First-principles data

Formula  Space group  Case  Method  Remark  Result
Ti₂SiAsTe₂  P4̄m2, no. 115  (001) face, sites: 1  RPA, on RPBE's structures  -  RPA adsorption energy of H 0.63 eV
Ni₂YP₂  I4/mmm, no. 139  (116) face, sites: 1  RPA, on RPBE's structures  -  RPA adsorption energy of H -0.25 eV
Ga₂Cu₃Pd₃  P4̄m2, no. 115  (112) face, sites: 1  RPA, on RPBE's structures  -  RPA adsorption energy of H -0.37 eV
Rh₃GdB₂  P6/mmm, no. 191  (112̄1) face  RPA, on RPBE's structures  -  RPA adsorption energy of H -0.75 eV
SnAlZr₄C₂  P6̄m2, no. 187  (0001) face, sites: 1  RPA, on RPBE's structures  -  RPA adsorption energy of H -1.44 eV
VTaGeC  P3̄m1, no. 164  (0001) face, sites: 1  RPA, on RPBE's structures  -  RPA adsorption energy of H -0.98 eV; RPA adsorption energy of N -2.07 eV; adsorption energy difference (H minus N) in the random phase approximation 1.09 eV
Pd₄Ca₃Ge₄  Immm, no. 71  (100) face, sites: 1  RPA, on RPBE's structures  -  RPA adsorption energy of H -0.26 eV
ZnZr₂N  Cmcm, no. 63  (010) face, sites: 1  RPA, on RPBE's structures  -  RPA adsorption energy of H -0.70 eV
Pd₅SrSb₃  Cmcm, no. 63  (001) face  RPA, on RPBE's structures  -  RPA adsorption energy of H -0.49 eV
L10 FePd  P4/mmm  (101) surface  RPA, on RPBE's structures  -  RPA adsorption energy of H -0.27 eV
Cu₃Pd₂Sr₃  Cmcm, no. 63  (001) face  RPA, on RPBE's structures  -  RPA adsorption energy of H -0.27 eV; adsorption energy of CO in the random phase approximation -1.08 eV; adsorption energy difference (H minus CO) in the random phase approximation 0.80 eV
ZnSc₂Ge₂  P4/mbm, no. 127  (100) face, sites: 1  RPA, on RPBE's structures  -  RPA adsorption energy of H -0.51 eV; adsorption energy of CO in the random phase approximation -0.70 eV; adsorption energy difference (H minus CO) in the random phase approximation 0.19 eV
half-Heusler BiCuMg  -  (110) face, sites: 1  RPA, on RPBE's structures  -  RPA adsorption energy of H -0.12 eV
Rh₂NiTi  P4/mmm, no. 123  (001) face, sites: 1  RPA, on RPBE's structures  -  RPA adsorption energy of H -0.56 eV
Ir₃SmP  I4mm, no. 107  (112) face  RPA, on RPBE's structures  -  RPA adsorption energy of H -0.76 eV
Ti3AlO  Pm-3m  (100) surface, sites: 1  RPA, on RPBE's structures  -  RPA adsorption energy of H -0.40 eV
Mo3Te4  R-3  (10-11) surface, sites: 1  RPA, on RPBE's structures  -  RPA adsorption energy of H 0.12 eV; adsorption energy of OH in the random phase approximation 0.14 eV; adsorption energy difference (H minus OH) in the random phase approximation -0.02 eV
MgPt5As  P4/mmm  (001) surface  RPA, on RPBE's structures  -  RPA adsorption energy of H -0.37 eV; adsorption energy of CO in the random phase approximation -1.07 eV; adsorption energy difference (H minus CO) in the random phase approximation 0.70 eV
Cu  Fm-3m  (111) surface, sites: 1  RPA, on RPBE's structures  relaxed again to a volume 10% larger than its try's  RPA adsorption energy of H -0.29 eV; RPA adsorption energy of Cl -1.18 eV; adsorption energy difference (H minus Cl) in the random phase approximation 0.89 eV
Ti₈C₇N  Fm3̄m, no. 225  (100) face, sites: 1  RPA, on RPBE's structures  -  RPA adsorption energy of H -0.25 eV; RPA adsorption energy of N 0.34 eV; adsorption energy difference (H minus N) in the random phase approximation -0.59 eV
HoZr2Pb  Cmcm  (010) surface, sites: 1  RPA, on RPBE's structures  -  RPA adsorption energy of H 0.03 eV
Li4SrCu2  Cmmm  (010) surface, sites: 1  RPA, on RPBE's structures  -  RPA adsorption energy of H -0.69 eV; adsorption energy of CO in the random phase approximation -0.93 eV; adsorption energy difference (H minus CO) in the random phase approximation 0.24 eV
Pd₃MnGe₂  P6̄2m, no. 189  (0001) face, sites: 1  RPA, on RPBE's structures  -  RPA adsorption energy of H 0.12 eV
lanthanum bismuthide  Fm3̄m, no. 225  (100) face, sites: 1  RPA, on RPBE's structures  -  RPA adsorption energy of H 0.82 eV